{"formula": "amorphous WO3 with 4.1 OH per nm² (a model of tungsten's native oxide)", "case": "reaction O-H* + Mo(NMe2)4 → O-Mo(NMe2)3* + HNMe2 (Mo(NMe2)4 = tetrakis(dimethylamido)molybdenum), 1.46 nm² cell", "xc": "r²SCAN+rVV10", "remark": "one patch of a glass that a learned potential made", "length of the new Mo-O bond in the product [Å]": 1.87}
{"formula": "bare Cu(100)", "case": "reaction Ru(EtCp)2 → Ru(EtCp)* + EtCp* (Ru(EtCp)2 = bis(ethylcyclopentadienyl)ruthenium), 1.01 nm² cell", "xc": "r²SCAN+rVV10", "remark": "this method missed its lab check on barriers", "E_TS relative to the separated reactants [eV]": 0.61}